Relaxed structures from a DFT study of Zr substituting for Hf at the (011) twin boundary in monoclinic HfO2

They can include metastable forms and reference structures, such as a clean host or a free molecule. Learned potentials proposed many of the starting structures, and made any amorphous part.

A periodic cell (Hf107O216Zr), relaxed in r2SCAN:
324
Lattice="9.3556 -7.3571 0 5.9847 7.3571 0 -0.0218 0.1695 32.8333" pbc="T T T"
O 9.641 -6.737 0.23
O 5.399 0.62 0.23
O 10.513 0.62 0.23
O 5.945 -1.962 1.116
O 11.058 -1.962 1.116
O 6.816 5.395 1.116
O 3.027 0.942 1.434
O 8.14 0.942 1.434
O 13.254 0.942 1.434
Hf 9.012 -5.008 1.479
O 8.322 -2.899 1.457
Hf 4.77 2.349 1.479
Hf 9.884 2.349 1.479
O 4.08 4.458 1.457
O 9.194 4.458 1.457
Hf 4.322 -0.873 1.661
Hf 9.435 -0.874 1.661
Hf 14.548 -0.873 1.661
O 10.745 -4.43 2.318
O 6.503 2.928 2.318
O 11.616 2.928 2.318
O 9.549 -6.737 2.696
O 5.306 0.621 2.696
O 10.42 0.621 2.697
Hf 6.777 -2.791 2.97
Hf 11.89 -2.791 2.97
Hf 7.648 4.566 2.97
O 2.703 -0.866 3.206
O 7.816 -0.866 3.206
O 12.93 -0.866 3.206
O 7.914 -4.649 3.371
Hf 2.06 1.167 3.358
Hf 7.173 1.167 3.358
Hf 12.287 1.167 3.358
O 3.671 2.708 3.371
O 8.785 2.708 3.371
O 5.001 -1.907 3.476
O 10.114 -1.907 3.476
O 5.872 5.45 3.476
O 10.342 -5.426 4.92
O 6.1 1.931 4.92
O 11.213 1.931 4.92
O 7.411 -2.733 5
O 12.524 -2.733 5
O 8.282 4.625 5
Hf 3.899 -1.239 5.066
Hf 9.012 -1.239 5.066
Hf 14.126 -1.239 5.066
O 3.233 0.798 5.157
O 8.346 0.798 5.157
O 13.46 0.798 5.157
Hf 8.552 -4.6 5.427
Hf 4.31 2.757 5.427
Hf 9.424 2.757 5.427
O 4.583 -3.005 6.04
O 9.696 -3.005 6.04
O 5.641 -0.649 5.973
O 10.754 -0.649 5.974
O 5.454 4.352 6.04
O 6.512 6.708 5.973
Hf 1.663 0.923 6.669
Hf 6.777 0.923 6.67
Hf 11.89 0.923 6.67
O 6.986 -4.493 6.92
Hf 6.35 -2.449 6.933
Hf 11.463 -2.449 6.933
O 2.744 2.864 6.919
O 7.858 2.864 6.919
Hf 7.221 4.909 6.933
O 2.803 -0.964 7.043
O 7.916 -0.964 7.043
O 13.03 -0.964 7.043
O 9.257 -5.549 7.228
O 5.015 1.808 7.228
O 10.129 1.808 7.228
O 5.211 -1.807 8.509
O 10.324 -1.807 8.509
O 6.082 5.55 8.509
O 2.31 0.965 8.695
O 7.423 0.965 8.695
O 12.536 0.965 8.695
Hf 8.119 -4.907 8.804
O 7.482 -2.862 8.818
O 12.595 -2.862 8.818
Hf 3.877 2.45 8.804
Hf 8.99 2.45 8.804
O 8.353 4.495 8.818
Hf 3.449 -0.922 9.068
Hf 8.563 -0.922 9.068
Hf 13.676 -0.922 9.068
O 9.885 -4.351 9.697
O 5.643 3.006 9.697
O 10.757 3.006 9.697
O 8.827 -6.707 9.765
O 4.586 0.651 9.764
O 9.699 0.651 9.764
Hf 5.916 -2.755 10.31
Hf 11.029 -2.756 10.311
Hf 6.787 4.601 10.31
O 1.88 -0.797 10.58
O 6.994 -0.796 10.581
O 12.107 -0.796 10.581
O 7.058 -4.623 10.738
Hf 1.213 1.24 10.672
Hf 6.327 1.24 10.672
Hf 11.441 1.241 10.672
O 2.815 2.734 10.738
O 7.929 2.734 10.738
O 4.127 -1.93 10.817
O 9.24 -1.93 10.818
O 4.996 5.426 10.816
O 9.468 -5.447 12.261
O 5.226 1.909 12.262
O 10.339 1.909 12.262
O 6.555 -2.706 12.367
O 11.668 -2.706 12.367
Hf 3.053 -1.165 12.38
Hf 8.167 -1.165 12.38
Hf 13.28 -1.165 12.38
O 7.427 4.651 12.366
O 2.41 0.868 12.53
O 7.524 0.868 12.531
O 12.637 0.868 12.532
Hf 7.691 -4.564 12.768
Hf 3.449 2.793 12.768
Hf 8.563 2.792 12.768
O 4.92 -0.618 13.041
O 10.034 -0.618 13.04
O 5.794 6.739 13.033
O 8.836 -2.925 13.42
O 4.594 4.432 13.419
O 9.708 4.432 13.42
Hf 0.789 0.874 14.075
Hf 5.905 0.876 14.077
Hf 11.019 0.875 14.077
O 6.146 -4.455 14.281
O 11.26 -4.457 14.281
Hf 5.456 -2.347 14.257
Hf 10.57 -2.347 14.258
O 2.087 -0.94 14.303
O 7.199 -0.939 14.304
O 12.313 -0.94 14.304
O 7.017 2.901 14.281
Hf 6.328 5.01 14.254
O 8.523 -5.393 14.622
O 4.281 1.964 14.622
O 9.395 1.964 14.622
O 4.825 -0.621 15.508
O 9.938 -0.62 15.507
O 5.695 6.737 15.495
Hf 7.397 -4.61 16.059
O 6.586 -2.691 16.063
O 11.701 -2.693 16.064
Hf 2.95 -1.053 16.128
Hf 8.063 -1.052 16.128
Hf 13.179 -1.053 16.129
Hf 3.154 2.746 16.058
Hf 8.268 2.747 16.058
O 7.457 4.665 16.062
O 1.942 0.946 16.157
O 7.056 0.947 16.156
O 12.17 0.95 16.155
O 3.963 -2.921 16.296
O 9.078 -2.92 16.295
O 4.836 4.436 16.295
O 8.535 -5.424 17.536
O 4.291 1.93 17.535
O 9.405 1.933 17.535
Hf 5.361 -2.548 17.812
Hf 10.474 -2.548 17.81
Hf 6.235 4.806 17.81
O 6.141 -4.511 17.946
O 11.253 -4.514 17.947
O 1.788 -1.04 17.895
O 6.9 -1.039 17.894
O 12.005 -1.035 17.886
O 7.013 2.842 17.947
Hf 0.812 0.866 18.049
Hf 11.034 0.865 18.049
Hf 5.922 0.863 18.052
O 14.634 -0.72 18.242
O 4.409 -0.72 18.268
O 9.519 -0.719 18.266
O 8.907 -3.102 19.05
O 4.673 4.246 19.05
O 9.778 4.255 19.049
Hf 7.687 -4.668 19.402
Hf 3.445 2.687 19.403
Hf 8.558 2.688 19.403
O 2.333 0.795 19.61
O 7.446 0.794 19.61
O 12.552 0.806 19.608
Hf 2.962 -1.259 19.716
Hf 8.075 -1.258 19.716
Zr 13.194 -1.254 19.719
O 6.519 -2.702 19.821
O 11.629 -2.709 19.82
O 7.391 4.655 19.822
O 9.312 -5.847 19.915
O 5.074 1.518 19.916
O 10.183 1.518 19.917
O 4.261 -1.599 21.242
O 9.376 -1.598 21.242
O 5.138 5.754 21.251
O 7.015 -4.669 21.417
O 2.773 2.687 21.417
O 7.887 2.688 21.418
Hf 1.2 1.233 21.503
Hf 6.313 1.233 21.503
Hf 11.425 1.236 21.503
O 1.877 -0.782 21.609
O 6.991 -0.782 21.609
O 12.1 -0.779 21.619
Hf 5.875 -2.74 21.826
Hf 10.988 -2.74 21.828
Hf 6.752 4.614 21.83
O 9.746 -4.29 22.223
O 5.506 3.067 22.227
O 10.618 3.069 22.227
O 8.917 -6.664 22.63
O 4.675 0.695 22.63
O 9.789 0.695 22.632
Hf 3.444 -0.852 23.067
Hf 8.557 -0.852 23.067
Hf 13.672 -0.852 23.072
O 7.449 -2.811 23.286
O 12.562 -2.812 23.287
O 8.323 4.545 23.288
Hf 8.115 -4.838 23.372
Hf 3.873 2.519 23.372
Hf 8.987 2.518 23.374
O 2.312 1.061 23.48
O 7.425 1.061 23.481
O 12.54 1.063 23.483
O 5.082 -1.956 23.65
O 10.193 -1.96 23.65
O 5.954 5.398 23.653
O 9.363 -5.23 24.924
O 5.121 2.127 24.925
O 10.235 2.127 24.925
O 2.777 -0.891 25.094
O 7.891 -0.891 25.094
O 13.004 -0.891 25.095
Hf 6.329 -2.349 25.203
Hf 11.442 -2.349 25.203
Hf 7.201 5.008 25.204
O 6.996 -4.374 25.289
O 2.754 2.982 25.288
O 7.868 2.982 25.289
Hf 1.645 1.022 25.507
Hf 6.758 1.022 25.508
Hf 11.872 1.023 25.508
O 5.528 -0.524 25.945
O 10.641 -0.524 25.944
O 6.399 6.833 25.946
O 4.697 -2.897 26.348
O 9.811 -2.898 26.349
O 5.569 4.459 26.35
Hf 8.57 -4.447 26.748
Hf 4.327 2.91 26.748
Hf 9.441 2.91 26.748
O 3.213 0.952 26.965
O 8.326 0.952 26.965
O 13.44 0.952 26.965
Hf 3.889 -1.063 27.071
Hf 9.002 -1.063 27.071
Hf 14.116 -1.063 27.072
O 7.43 -2.518 27.157
O 12.543 -2.518 27.157
O 8.302 4.839 27.158
O 10.184 -5.587 27.332
O 5.941 1.77 27.332
O 11.055 1.77 27.332
O 5.127 -1.35 28.658
O 10.24 -1.35 28.658
O 5.999 6.007 28.659
O 7.926 -4.485 28.753
O 3.684 2.872 28.753
O 8.797 2.872 28.753
Hf 2.128 1.429 28.858
Hf 7.241 1.429 28.858
Hf 12.355 1.429 28.858
O 2.755 -0.623 28.963
O 7.869 -0.624 28.963
O 12.982 -0.624 28.963
Hf 6.757 -2.517 29.171
Hf 11.87 -2.517 29.171
Hf 7.629 4.84 29.171
O 5.539 -4.084 29.526
O 10.653 -4.084 29.526
O 6.411 3.273 29.526
O 0.679 0.89 30.304
O 5.792 0.89 30.304
O 10.906 0.89 30.304
Hf 4.281 -0.693 30.521
Hf 9.394 -0.693 30.521
Hf 14.508 -0.693 30.522
O 8.305 -2.673 30.624
O 4.063 4.685 30.624
O 9.176 4.685 30.624
O 3.301 1.21 30.679
O 8.415 1.209 30.679
O 13.528 1.21 30.679
Hf 9.083 -4.638 30.76
Hf 4.841 2.719 30.76
Hf 9.954 2.719 30.76
O 5.911 -1.761 31.037
O 11.024 -1.761 31.037
O 6.782 5.596 31.038
O 10.477 -4.267 32.279
O 6.235 3.09 32.28
O 11.349 3.09 32.28
O 3.148 -0.777 32.416
O 8.261 -0.777 32.416
O 13.374 -0.777 32.416
Hf 2.139 1.224 32.444
Hf 7.253 1.223 32.444
Hf 12.366 1.223 32.444
O 7.857 -4.494 32.507
Hf 7.05 -2.575 32.513
Hf 12.163 -2.575 32.513
O 3.615 2.864 32.507
O 8.728 2.864 32.507
Hf 7.922 4.783 32.513

A periodic cell (Hf107O216Zr), relaxed in r2SCAN:
324
Lattice="9.3556 -7.3571 0 5.9847 7.3571 0 -0.0218 0.1695 32.8333" pbc="T T T"
O 5.456 -3.993 0.407
O 10.57 -3.993 0.407
O 6.327 3.364 0.407
O 3.238 -0.503 0.547
O 8.351 -0.503 0.547
O 13.465 -0.503 0.547
O 7.949 -4.22 0.639
Hf 7.139 -2.301 0.643
Hf 12.253 -2.301 0.643
Hf 2.229 1.498 0.575
Hf 7.343 1.498 0.575
Hf 12.456 1.498 0.575
O 3.706 3.137 0.639
O 8.82 3.137 0.639
Hf 8.011 5.056 0.643
O 9.71 -6.293 1.197
O 5.468 1.064 1.197
O 10.581 1.064 1.197
O 6.012 -1.519 2.08
O 11.126 -1.519 2.08
O 6.883 5.838 2.08
Hf 9.079 -4.565 2.445
O 3.276 -2.457 2.422
O 8.389 -2.457 2.422
O 3.095 1.385 2.399
O 8.208 1.384 2.399
O 13.322 1.384 2.399
Hf 4.837 2.792 2.444
Hf 9.95 2.792 2.444
O 4.147 4.9 2.422
Hf 4.39 -0.431 2.626
Hf 9.503 -0.431 2.625
Hf 14.616 -0.431 2.625
O 5.699 -3.988 3.282
O 10.812 -3.988 3.282
O 6.57 3.37 3.282
O 9.616 -6.295 3.663
O 5.374 1.062 3.663
O 10.487 1.062 3.663
Hf 6.844 -2.349 3.934
Hf 11.958 -2.349 3.934
Hf 7.716 5.008 3.934
O 2.769 -0.423 4.171
O 7.883 -0.423 4.171
O 12.996 -0.423 4.171
O 7.98 -4.206 4.336
Hf 2.127 1.609 4.322
Hf 7.24 1.609 4.322
Hf 12.354 1.609 4.322
O 3.738 3.151 4.335
O 8.852 3.151 4.335
O 5.068 -1.465 4.44
O 10.181 -1.465 4.44
O 5.939 5.892 4.44
O 10.409 -4.983 5.885
O 6.167 2.375 5.884
O 11.28 2.375 5.885
O 7.477 -2.29 5.964
O 12.591 -2.29 5.964
Hf 3.966 -0.796 6.03
Hf 9.079 -0.796 6.029
Hf 14.193 -0.796 6.029
O 8.349 5.067 5.964
O 3.3 1.241 6.121
O 8.413 1.241 6.121
O 13.527 1.241 6.121
Hf 8.619 -4.157 6.391
Hf 4.377 3.2 6.391
Hf 9.49 3.2 6.391
O 0.594 -0.206 6.937
O 5.707 -0.206 6.937
O 10.821 -0.206 6.937
O 4.649 -2.562 7.005
O 9.763 -2.562 7.005
O 5.52 4.796 7.005
Hf 1.73 1.366 7.633
Hf 6.844 1.366 7.633
Hf 11.957 1.366 7.633
O 7.053 -4.05 7.884
Hf 6.416 -2.005 7.897
Hf 11.53 -2.005 7.897
O 2.811 3.307 7.883
O 7.924 3.307 7.884
Hf 7.287 5.352 7.897
O 2.87 -0.521 8.007
O 7.983 -0.521 8.006
O 13.097 -0.52 8.007
O 9.324 -5.106 8.192
O 5.082 2.251 8.192
O 10.195 2.251 8.192
O 5.278 -1.363 9.473
O 10.391 -1.363 9.472
O 6.149 5.994 9.473
O 2.376 1.408 9.658
O 7.49 1.408 9.658
O 12.603 1.409 9.658
Hf 8.185 -4.464 9.768
O 7.548 -2.419 9.782
O 12.662 -2.419 9.781
Hf 3.943 2.893 9.767
Hf 9.057 2.893 9.768
O 8.42 4.938 9.782
Hf 3.515 -0.478 10.032
Hf 8.629 -0.478 10.032
Hf 13.742 -0.478 10.032
O 8.893 -6.264 10.728
O 9.952 -3.908 10.661
O 4.652 1.094 10.727
O 9.765 1.094 10.729
O 5.71 3.449 10.659
O 10.823 3.45 10.661
Hf 5.982 -2.312 11.274
Hf 11.096 -2.312 11.273
Hf 6.853 5.045 11.274
O 1.946 -0.353 11.544
O 7.06 -0.353 11.544
O 12.174 -0.352 11.543
Hf 10.634 -5.674 11.636
Hf 6.394 1.684 11.634
Hf 11.507 1.684 11.636
O 7.124 -4.18 11.701
O 2.881 3.177 11.7
O 7.995 3.177 11.702
O 4.192 -1.486 11.781
O 9.306 -1.487 11.78
O 5.063 5.869 11.781
O 9.532 -5.005 13.225
O 5.294 2.354 13.223
O 10.405 2.353 13.226
O 6.621 -2.263 13.33
O 11.736 -2.261 13.327
Hf 3.119 -0.721 13.344
Hf 8.233 -0.723 13.343
Hf 13.346 -0.721 13.344
O 7.492 5.094 13.33
O 2.477 1.311 13.494
O 7.591 1.311 13.495
O 12.703 1.312 13.494
Hf 7.757 -4.12 13.732
Hf 3.514 3.237 13.726
Hf 8.628 3.238 13.733
O 4.987 -0.175 14.002
O 10.101 -0.175 14
O 5.858 7.182 14
O 3.79 -2.482 14.383
O 8.903 -2.481 14.383
O 4.658 4.874 14.387
Hf 10.211 -6.038 15.041
Hf 5.976 1.316 15.037
Hf 11.082 1.32 15.04
O 6.212 -4.013 15.246
O 11.323 -4.009 15.235
Hf 5.522 -1.904 15.224
Hf 10.637 -1.902 15.219
O 7.083 3.345 15.246
Hf 6.393 5.455 15.223
O 2.152 -0.498 15.266
O 7.265 -0.498 15.267
O 12.379 -0.495 15.267
O 8.59 -4.946 15.586
O 4.347 2.4 15.577
O 9.461 2.41 15.586
O 4.891 -0.177 16.468
O 10.003 -0.172 16.464
O 15.117 -0.17 16.462
Hf 7.464 -4.167 17.025
O 6.654 -2.249 17.028
O 11.764 -2.238 17.028
Zr 3.234 3.198 17.02
Hf 8.335 3.191 17.025
O 7.526 5.11 17.029
Hf 3.016 -0.608 17.091
Hf 8.133 -0.609 17.092
Hf 13.246 -0.602 17.093
O 1.998 1.382 17.121
O 7.124 1.391 17.121
O 12.237 1.392 17.122
O 4.034 -2.476 17.259
O 9.148 -2.474 17.262
O 4.912 4.893 17.259
O 8.603 -4.981 18.501
O 4.364 2.372 18.507
O 9.474 2.376 18.5
Hf 5.431 -2.104 18.777
Hf 10.544 -2.105 18.781
Hf 6.306 5.255 18.781
O 6.21 -4.069 18.913
O 11.319 -4.069 18.922
O 1.859 -0.596 18.86
O 6.972 -0.597 18.858
O 12.084 -0.595 18.859
O 7.082 3.288 18.913
Hf 10.236 -6.048 19.016
Hf 5.996 1.305 19.021
Hf 11.105 1.308 19.018
O 4.483 -0.274 19.236
O 9.594 -0.275 19.233
O 14.708 -0.273 19.231
O 3.861 -2.658 20.012
O 8.974 -2.658 20.015
O 4.732 4.7 20.01
Hf 7.757 -4.226 20.368
Hf 3.515 3.132 20.371
Hf 8.629 3.132 20.368
O 2.404 1.238 20.576
O 7.518 1.238 20.576
O 12.63 1.239 20.576
Hf 3.032 -0.813 20.681
Hf 8.144 -0.815 20.681
Hf 13.258 -0.813 20.68
O 6.587 -2.257 20.785
O 11.702 -2.256 20.787
O 7.459 5.1 20.786
O 9.386 -5.392 20.881
O 5.147 1.966 20.883
O 10.259 1.966 20.88
O 4.33 -1.156 22.207
O 9.444 -1.155 22.207
O 5.202 6.201 22.206
O 7.084 -4.224 22.381
O 2.842 3.133 22.382
O 7.956 3.133 22.381
Hf 1.269 1.678 22.468
Hf 6.383 1.678 22.47
Hf 11.497 1.678 22.469
O 1.946 -0.338 22.573
O 7.059 -0.338 22.573
O 12.173 -0.337 22.573
Hf 5.945 -2.296 22.791
Hf 11.058 -2.295 22.792
Hf 6.816 5.062 22.791
O 9.817 -3.845 23.192
O 5.575 3.512 23.193
O 10.688 3.512 23.192
O 8.986 -6.218 23.593
O 4.744 1.139 23.594
O 9.857 1.139 23.593
Hf 3.513 -0.408 24.031
Hf 8.627 -0.408 24.031
Hf 13.74 -0.408 24.031
Hf 8.184 -4.394 24.336
O 7.518 -2.367 24.25
O 12.631 -2.367 24.251
Hf 3.942 2.963 24.337
Hf 9.056 2.963 24.336
O 8.389 4.99 24.251
O 2.381 1.505 24.445
O 7.495 1.505 24.445
O 12.608 1.505 24.444
O 5.151 -1.512 24.614
O 10.265 -1.511 24.614
O 6.023 5.846 24.613
O 9.431 -4.787 25.889
O 5.189 2.57 25.889
O 10.303 2.57 25.889
O 2.846 -0.447 26.058
O 7.96 -0.447 26.058
O 13.073 -0.447 26.058
Hf 6.398 -1.905 26.167
Hf 11.511 -1.905 26.167
Hf 7.269 5.452 26.167
O 7.064 -3.932 26.252
O 2.822 3.425 26.252
O 7.936 3.426 26.252
Hf 1.714 1.466 26.471
Hf 6.827 1.466 26.471
Hf 11.941 1.466 26.471
O 0.483 -0.081 26.91
O 5.597 -0.081 26.91
O 10.71 -0.081 26.91
O 4.765 -2.454 27.311
O 9.879 -2.454 27.311
O 5.637 4.903 27.311
Hf 8.638 -4.003 27.711
Hf 4.396 3.354 27.711
Hf 9.509 3.354 27.711
O 3.281 1.396 27.929
O 8.395 1.396 27.929
O 13.508 1.396 27.929
Hf 3.957 -0.62 28.034
Hf 9.07 -0.62 28.034
Hf 14.184 -0.619 28.034
O 7.498 -2.074 28.121
O 12.611 -2.074 28.121
O 8.369 5.283 28.121
O 10.252 -5.143 28.295
O 6.01 2.214 28.296
O 11.123 2.214 28.295
O 5.194 -0.907 29.622
O 10.308 -0.907 29.622
O 6.066 6.45 29.622
O 7.995 -4.042 29.717
O 3.753 3.316 29.717
O 8.866 3.316 29.717
Hf 2.196 1.872 29.821
Hf 7.309 1.872 29.822
Hf 12.422 1.872 29.821
O 2.823 -0.18 29.927
O 7.936 -0.18 29.927
O 13.05 -0.18 29.927
Hf 6.825 -2.073 30.134
Hf 11.938 -2.073 30.134
Hf 7.696 5.284 30.134
O 5.608 -3.641 30.489
O 10.721 -3.641 30.489
O 6.479 3.716 30.489
O 10.101 -6.024 31.267
O 5.859 1.333 31.268
O 10.973 1.333 31.268
Hf 4.348 -0.25 31.484
Hf 9.462 -0.25 31.484
Hf 14.575 -0.25 31.484
O 7.611 -5.704 31.643
O 3.258 -2.229 31.588
O 8.372 -2.229 31.588
O 3.369 1.653 31.643
O 8.482 1.653 31.644
O 4.13 5.128 31.588
Hf 9.151 -4.195 31.723
Hf 4.909 3.162 31.723
Hf 10.022 3.162 31.723
O 5.979 -1.317 32.001
O 11.092 -1.317 32.001
O 6.85 6.04 32.001
